the aqueous cleavage of the Si-O bond of Si(OSi(OH)3)2F-OSi(OH)3 (a cluster model of SiO2) by HF with H3O⁺, 3 further explicit waters, etchant at 1 mol/L, its parts already together, associative path by ωB97M-V/SMD//B3LYP-D4 (remark: this method missed its lab check) -> Gibbs energy of the reactant complex relative to the separated reactants (25 °C) 20.4 kJ/mol, Gibbs energy of the first transition state relative to the separated reactants (Si-F forms and H transfer, 25 °C) 67.8 kJ/mol, Gibbs energy of the intermediate relative to the separated reactants (adduct, 25 °C) 56.2 kJ/mol, Gibbs energy of the product complex relative to the separated reactants (25 °C) 19.9 kJ/mol
ZnO (zinc oxide), vacancy–Al complex (V_{Zn}–Al_{Zn}), charge +1, spin 1, about Cs symmetry, nucleus: Zn with 4 O at 1.93 to 2.01 Å, 2.01 Å from the atom with the most spin, mean of 2 alike by r2SCAN on HSE06 geometries (remark: the isotropic part lacks core polarization) -> isotropic ⁶⁷Zn hyperfine coupling a -9.91 MHz, axial ⁶⁷Zn hyperfine coupling b (A∥ = a + 2b) 1.30 MHz
Ru (ruthenium) (space group P63/mmc), vacancy by RPBE (remark: the same calculation in r2SCAN missed its lab check on diffusion in compounds, but not in pure metals) -> formation energy 2.70 eV
corundum (alumina), Pd interstitial by DFT-HSE06 (remark: a lower state may be missing; the guest may have taken a host atom's site; less sure for a partly filled d or f shell; the host's gap may be too narrow; this method missed its lab check) -> transition level above valence band (+4/+3) 1.53 eV, transition level below conduction band (+4/+3) 6.58 eV, transition level above valence band (+3/+2) 2.48 eV, transition level below conduction band (+3/+2) 5.63 eV
gaseous RuHF, name: fluorohydridoruthenium by ωB97M-V//ωB97X-D3(BJ) (remark: not checked against measurements; a ground state's spin is unsure) -> vertical ionization energy 9.84 eV, adiabatic ionization energy 8.90 eV, vertical electron affinity 1.83 eV, adiabatic electron affinity 1.96 eV
native copper oxide modeled as Cu2O(100) with 5.6 bridging OH nm⁻², MoCl5 adsorbed on a full inhibitor layer of butylphosphonic acid (bound by BuPO3H2 + OH* → PC4H10O3* + H2O; 5.6 per nm²), 1.43 nm² cell by r2SCAN+rVV10 (remark: the adsorbed precursor is ionized, so this holds only at about one per cell) -> shortest distance from the molecule's Cl to an inhibitor's H 2.71 Å, height of the precursor's Mo above the undisturbed layer's top heavy atom 2.7 Å, net Bader charge of the adsorbed molecule -0.44 e
the reaction B2* → 2 B* on Ir(211) by r2SCAN+rVV10//rev-vdW-DF2 (remark: not checked against measurements) -> reaction energy (each species adsorbed separately) -1.43 eV
phosphosilicate glass with one P to eight Si (modelled as Si32P4O74), reaction Si-O + HF → Si-F + H-O of one molecule with one Si-O bond, at one 1.6 Å bond picked for a low transition state, with the attacked Si bonded to 4 O, and the leaving O to 2 Si at an angle of 147° to the bond by PBE0-D3(BJ) on r2SCAN+rVV10 geometries (remark: the same calculation in r2SCAN+rVV10 missed its lab check on reaction energies; the glass is a bond-switching model; the molecule splits at another bond first) -> reaction energy (from the free gas and the empty glass, negative if favourable) 0.08 eV
non-polar orthorhombic (Pbcn) HfO2 with uncompensated vacancies on 3.12% of the O sites, clamped to the polar phase's (001) plane at 0% biaxial strain, in its own lowest orientation, Hf32O62 cell by DFT-PBEsol (remark: not checked against measurements) -> shortest edge of the pseudocubic cell 5.014 Å, middle edge of the pseudocubic cell 5.227 Å, longest edge of the pseudocubic cell 5.590 Å
Al3Ti (titanium trialuminide) (space group I4/mmm), Al on the Ti site, D022 structure by RPBE + dilute-defect thermodynamics (remark: not checked against measurements) -> effective (Arrhenius) formation energy at 300 °C (stoichiometric crystal) 1.22 eV, effective (Arrhenius) formation energy at 300 °C (0.2 at.% excess Al) 0.00 eV, effective (Arrhenius) formation energy at 300 °C (0.2 at.% excess Ti) 2.45 eV
H/Si(001)-(2×1) with unrebonded SB-type steps, reaction Si3H8(g) + H* → SiH3* + Si2H6(g) (exchange with a surface group; the molecule's Si atom gives one of its own H atoms to the leaving group, and takes the surface's) at a surface Si atom at a step's edge, 4.73 nm² cell by r2SCAN+rVV10 -> length of the new Si-Si bond in the product 2.35 Å, length of the new Si-H bond in the product 1.49 Å
gas-phase reaction Sn(OiPr)4 → SnH(OiPr)3 + Me2CO by ωB97M(2)//PBE0-D3(BJ) (remark: not checked against measurements) -> activation enthalpy at 298 K (one step) 181.4 kJ/mol
amorphous 2:1:2 indium-gallium-zinc oxide, O atom (neighbours Ga at 1.91 Å (which has 5 O), Zn at 1.99 Å (4 O), In at 2.17 Å (5 O), In at 2.30 Å (6 O)), defect-free, quenched sample 3, 1 eV broadening, energy scale calibrated to ZnO's measured peak by r2SCAN with a full core hole (remark: not checked against measurements; a learned potential made the glass) -> peak cross-section of the O K-edge absorption (1st of 2 peaks) 1.19 Mb, peak cross-section of the O K-edge absorption (2nd of 2 peaks) 0.98 Mb
unmodified tungsten (110), ordered monolayer of the thiol C11H22S (R-SH → RS* + ½ H2, R = undec-10-enyl), 4.72 molecules per nm², 1 per cell by rev-vdW-DF2 (remark: not checked against measurements) -> reaction energy per molecule (from the uncoated surface and the gas, negative if favourable) -3.24 eV, reaction energy per area (from the uncoated surface and the gas, negative if favourable) -15.3 eV/nm², work function of the uncoated surface 5.07 eV
the gas-phase dissociative electron attachment e⁻ + SiCl3(OSiMe3) → SiCl2(OSiMe3) + Cl⁻ by ωB97M-V//ωB97X-D3(BJ) (remark: not checked against measurements) -> thermochemical threshold energy at 0 K 1.32 eV
gas-phase dissociative ionization e⁻ + BCl2(acac) → BCl2 + acac⁺ (rearranged) + 2 e⁻, acac: acetylacetonato by r2SCAN-D4//ωB97X-D3(BJ) (remark: not checked against measurements) -> thermochemical threshold energy at 0 K 13.91 eV
clean Si0.25Ge0.75(001)-2×1, reaction PH3(g) → PH2* + H* (dissociative adsorption) at the two atoms of one dimer (bare Si and bare Si), 2.51 nm² cell by transition-state theory on r2SCAN+rVV10 (remark: this method missed its lab check on barriers; one random arrangement of the alloy) -> log10 of the rate constant of crossing the barrier in s⁻¹ (from the adsorbed state, 300 °C) 6.4, log10 of the rate constant of crossing the barrier in s⁻¹ (from the adsorbed state, 400 °C) 7.3, log10 of the rate constant of crossing the barrier in s⁻¹ (from the adsorbed state, 500 °C) 8.0
gas-phase reaction C6H5NH2 + SiH(OSiH3)3 → H2 + Si(OSiH3)3(NHC6H5), second reactant: a molecular model of a hydride; surface modeled: silica by ωB97M-V//ωB97X-D3(BJ) -> Eckart tunneling factor at the highest transition state (100 °C) 1.6, Eckart tunneling factor at the highest transition state (200 °C) 1.3, Eckart tunneling factor at the highest transition state (300 °C) 1.2, Eckart tunneling factor at the highest transition state (400 °C) 1.2
B at the Rh Σ11 (113) symmetric tilt GB with [1-10] tilt axis (fcc), one solute atom per 0.84 nm² by DFT-PBEsol (remark: the same calculation in r2SCAN missed its lab check) -> segregation energy from an interstitial site in bulk Rh (negative if bound) (most stable site) -0.98 eV
GeHfTe (space group P4/nmm), r2SCAN structure by r2SCAN + spin-orbit coupling -> ballistic conductance per area (across the (001) plane) 0.0598 ×10¹⁵ S/m², ballistic conductance per area (across the (100) plane) 0.304 ×10¹⁵ S/m², ballistic conductance per area (across the (110) plane) 0.288 ×10¹⁵ S/m², ballistic conductance per area (across the (101) plane) 0.287 ×10¹⁵ S/m², ballistic conductance per area (across the (111) plane) 0.279 ×10¹⁵ S/m²
*N(CH3)2 → *CH3NCH2 + *H on NbSi2(10-12) (Si-terminated) by optB88-vdW//rev-vdW-DF2 (remark: not checked against measurements) -> reaction energy (each species adsorbed separately) 0.28 eV
amorphous InGaZnO4 (cooled at 3 K/ps), O atom (bonded to 1 In, 2 Ga and 1 Zn; 3.80 Å from the defect) at an O vacancy (charge 0; the missing O was bonded to 3 In; nearest metals In at 1.7 Å, In at 2.1 Å, In at 2.4 Å, Ga at 2.9 Å and Ga at 3.5 Å) by DFT-r2SCAN (remark: such values missed their lab check; a learned potential made the glass) -> quadrupole coupling C_Q of ¹⁷O -2.40 MHz, field-gradient asymmetry η 0.37
amorphous SiO2 surface with an OH density of 4.1 nm⁻², reaction O-H* + O-Zr(NEtMe)3* → (O)2Zr(NEtMe)2* + HNEtMe (later ligand exchange; following O-H* + Zr(NEtMe)4 → O-Zr(NEtMe)3* + HNEtMe; the grafted Zr is bonded to one O of the surface), 1.45 nm² cell by r2SCAN+rVV10 (remark: may be largely strain; one patch of a glass that a learned potential made) -> zero-point correction to the reaction energy (to the separated products) 0.05 eV
isolated system of one neutral manganese atom and one neutral yttrium atom, lowest electronic state found, relative to the separate atoms by scalar-relativistic MP2 (remark: not checked against measurements; less sure, as one determinant describes the pair poorly) -> interaction energy (0.7 Å apart) 528.1 eV, interaction energy (2 Å apart) 2.362 eV